Computed values

FeGeS (space group P21/c) / hybrid DFT (HSE06) / calculated bandgap energy 1.4 eV
Hf2ZrS6 (space group C2/m) / r²SCAN+rVV10 / hole effective mass along a direction 19° from [10−1] 0.42 m₀ / hole effective mass along the b axis 1.9 m₀ / hole effective mass along a direction 22° from [101] 1.9 m₀
Rb2NaNpCl6 (space group P21/c) / r²SCAN+rVV10 / magnetization 0.15 T
Tl3V2Cl7 (space group Cmmm) / r²SCAN+U+rVV10 / ΔEf -1.4 eV atom⁻¹
ScNbSb (space group Pnma) / DFT (r2SCAN) / n(Sb 5p) per atom summed over filled states 3.7 / occupied Sb 5p band center relative to the Fermi level -3.62 eV
C20H24N2O10 (space group P-1) / r²SCAN+rVV10 / ΔEf -0.5 eV atom⁻¹
KAg2RhF6 (space group R-3) / DFT (r2SCAN) / n(F 2p) per atom summed over filled states 5.6 / DOS-weighted average of E − E_VBM over occupied F 2p states -4.47 eV
Fr4Pd(PO4)2 (space group P-1) / r²SCAN+SOC / VB spin splitting 0.00 meV / valence-band spin-splitting coefficient α 0.00 eV Å / conduction-band spin splitting Δc 0.00 meV / k-linear conduction-band spin-splitting coefficient 0.00 eV Å
Nb5Mn3 (space group P4/mmm) / DFT (r2SCAN) / Nb 4d PDOS at EF (states/eV/Nb atom) 0.39 / Mn 3d PDOS at EF (states/eV/Mn atom) 0.38
CuScSe2 (space group C2/m) / DFT (r2SCAN) / energy separation between the two highest valence bands 0.04 eV
Eu2GeO4(CO3) (space group P-1) / DFT (r2SCAN) / mean Bader charge on europium atoms 2.18 e / mean Bader charge on germanium atoms 2.44 e / mean Bader charge on carbon atoms 2.39 e / mean Bader charge on oxygen atoms -1.31 e
Cs3SrMg2H9 (space group P-3m1) / DFT (r2SCAN) / magnitude of the Mg quadrupole coupling constant 0.675 MHz / maximum magnesium nuclear quadrupole resonance (NQR) frequency 0.202 MHz
C4H5BrN2S (space group Pca21) / r²SCAN+rVV10 / magnitude of the Br quadrupole coupling constant 46.6 MHz / maximum bromine nuclear quadrupole resonance (NQR) frequency 25.2 MHz
Sc2PtIn8 (space group P4/mmm) / DFT (r2SCAN) / total DOS at the Fermi energy calculated with SOC 0.39 per eV per atom
RbTl3Pa2Se6 (space group C2/m) / r²SCAN+rVV10 / formation energy relative to the convex hull 55 meV atom⁻¹ / E_coh per atom 4.32 eV atom⁻¹ / ρ_calc 7.13 g/cm3 / spin-orbit-corrected formation energy per atom -1.127 eV atom⁻¹
BaSr2Sn3O9 (space group C2) / r²SCAN+SOC / electronic band gap at the r2SCAN+SOC level 2.27 eV